DFT results

- 1T-PtSe2 (P-3m1), Bi_{Se} defect, site fraction 1/18: PBE+D3(BJ) unit-cell edge length a 3.790 angstrom, cell parameter along the c axis 4.918 angstrom, ⟨d_NN⟩ (dopant site, 3-fold coordination) 2.716 angstrom, per-atom volume change ΔV/V_0 2.969 %
- rhombohedral ordered AlSe0.5S0.5 (R3m): PBE+D3(BJ) unit-cell edge length a 3.638 angstrom, cell parameter along the c axis 23.95 angstrom, mass per unit volume 2.994 g/cc, mean distance to the closest neighbouring atom 2.384 angstrom, mean layer spacing 7.983 angstrom